HSE gives AuCu2In (space group No. 123) a density of states within about 0.2 eV of the Fermi energy of 0.231 states/eV per atom. SOGGA11 gives InAl7N5AsP2 (space group No. 6) (+2% uniaxial strain parallel to [010]) a lowest optical phonon frequency at Γ (imaginary shown as negative) of 70.24 1/cm. MACE-MPA-0+D3(BJ) (machine-learned potential) gives Ag2TeI6 (space group P-31m) a bulk elastic modulus of 14 GPa. r²SCAN gives In3NAsSb (space group No. 156) (+0.5% uniaxial strain parallel to [1-100]) (remark: doubtful) an electron-phonon resistivity at 300 K of 106 uOhm cm. DFT-LDA predicts that YInSe2 (space group No. 166) (in the ScInSe2 lattice) has a density of states within about 0.2 eV of the Fermi energy of 0.089 states/eV per atom. r²SCAN predicts that ZrAuAl5 (space group No. 123) has a ρ of 5.663 g/cm^3, a mean NN distance of 2.686 Å, a cell length a of 4.139 Å, a lattice constant c of 7.242 Å and an avg. NN distance at the Au site (8 neighbors) of 2.593 Å. GGA-PBEsol predicts that Sr2Ca2Cd2As2SbP (space group No. 8) has a bulk elastic modulus of 43 GPa. HISS+SOC gives BaAg2SiS2Te2 (space group C2) a volume per atom of 28 Å3/atom.